Calculated properties

Compound; Symmetry; System; Functional; Effective mass of electrons [m0]
C4H21NO6; #11; external pressure of 2 GPa; r²SCAN+D3(BJ); 0.88